We ran TPSS on hexagonal titanium monosulfide in No. 187 and found that its D(E) averaged from about 0.2 eV below to about 0.2 eV above EF is 0.171 states/eV per atom and its average electron speed at the Fermi level is 2.322 10⁵ m/s.
When AlVO4 in Cmcm is calculated with r²SCAN, the calculated band gap Eg is 3.5 eV.
We ran PBEsol on Ta4ZrNbW2Co4 in Amm2 (+1.5% biaxial strain in the (001) plane) and found that its lowest zone-center optical phonon frequency (negative if imaginary) is 80.42 cm^-1.
When orthorhombic YLuZrP₃ in No. 63 is calculated with HSE06, the mean atomic volume is 20 Å^3/atom.
We ran r²SCAN on orthorhombic Cs₂PbBrCl₂I in No. 44 and found that its mean electronic dielectric constant ε∞ is 3.229 and its static refractive index n(0) averaged over directions is 1.797.
We ran PET-OMat-S (machine-learned potential) on rhombohedral SrSnS₂ in No. 166 and found that its shear modulus (VRH average) is 28.78 GPa, its Young's modulus (Voigt–Reuss–Hill average) is 72.53 GPa, its elastic stiffness constant C11 is 84.69 GPa, its elastic stiffness constant C12 is 27.45 GPa, its elastic stiffness constant C13 is 37.64 GPa and its elastic stiffness constant C33 is 78.86 GPa.
When B19 MoIr is calculated with r²SCAN, the intrinsic resistivity at 300 K is 11 μΩ-cm.
When monoclinic ScSbSe₃ in No. 11 is calculated with optB86b-vdW, the electron effective mass m* is 0.72 m_0.
When rhombohedral GeSi₆C in No. 160 (+2.4% uniaxial deformation along [11̄00]) is calculated with PET-OMat-S (machine-learned potential) (remark: without LO-TO splitting), the maximum zone-center phonon frequency (no LO-TO splitting) is 728 cm^-1.
When monoclinic ordered In₀.₅Al₁.₅NAs in No. 8 (at the lattice parameters of GaAl₃N₂As₂) is calculated with PBEsol, the lowest zone-center optical phonon frequency (negative if imaginary) is -38.15 cm^-1.
We ran PBEsol on hexagonal HfV₃B₈ in No. 191 and found that its elastic stiffness constant C33 is 498.9 GPa, its elastic stiffness constant C44 is 252.6 GPa, its νH is 0.158, its longitudinal sound speed in the polycrystalline material is 9.414 km/s, its polycrystalline shear wave velocity is 5.999 km/s and its Debye temperature ΘD from the average sound velocity is 974.7 K.
When rhombohedral AgGeP in No. 160 is calculated with PBEsol, the electron effective mass m* is 0.16 m_0.